With DD-r2SCAN, we obtain for Al on Si's site in β-Si3N4 (space group P63/m) (net spin 1 μB at charge 0 and 0 μB at charge -1) (remark: such values missed their lab check) a vertical emission energy if radiative (electron capture at charge 0) of 4.80 eV and a vertical photoionization energy (hole release from charge 0) of 2.16 eV.

Calculations on a Te-on-O substitution (TeO) in monoclinic Ga2O3 (O site with 3 Ga ligands, mean bond length 1.91 Å, net spin moment 1 μB when the charge is +5 and 0 μB when it is +4) with HISS (remark: it has rearranged away from the named sites; one charge is never the lowest (negative U); the same atoms are lower as another defect; an unsure charge correction; such values missed their lab check) yield a vertical emission energy if radiative (electron capture at charge +5) of 2.37 eV and a vertical photoionization energy (electron release from charge +4) of 5.37 eV.

With DFT (r2SCAN), we obtain for a Hg-on-Si substitution (HgSi) in 4H-CSi (Si_h site, net magnetic moment 2 μB when the charge is 0 and 1 μB when it is -1) (remark: such energies were too low in their lab check) a vertical emission energy if radiative (electron capture at charge 0) of 1.57 eV, a vertical photoionization energy (electron release from charge -1) of 2.06 eV, a vertical emission energy if radiative (hole capture at charge -1) of 0.55 eV and a vertical photoionization energy (hole release from charge 0) of 1.03 eV.

With DFT (r2SCAN), we obtain for a Nb-on-Hf substitution (NbHf) in monoclinic HfO2 (total magnetic moment 0 μB for q = +1 and 1 μB for q = 0) (remark: such energies were too low in their lab check) a vertical emission energy if radiative (electron capture at charge +1) of 0.61 eV and a vertical photoionization energy (electron release from charge 0) of 2.29 eV.